{"formula": "AgIn", "sg": "P21/m", "case": "(100) surface, 6.5 Å film", "xc": "r²SCAN", "remark": "doubtful: it includes the strain energy of another functional's geometry", "surface energy [J/m2]": 0.60}
{"formula": "tetragonal PdCuGa (100)", "sg": "I4mm", "case": "7.7 Å film", "xc": "WC", "surface energy [J/m2]": 1.70}
{"formula": "orthorhombic Nb3SiN (110)", "sg": "Cmcm", "case": "6.3 Å film", "xc": "HSE06", "remark": "doubtful: it includes the strain energy of another functional's geometry", "surface energy [J/m2]": 2.49}
{"formula": "tetragonal MnFe8 (100)", "sg": "I4/mmm", "case": "8.4 Å film", "xc": "r²SCAN", "remark": "doubtful: it includes the strain energy of another functional's geometry", "surface energy [J/m2]": 2.51}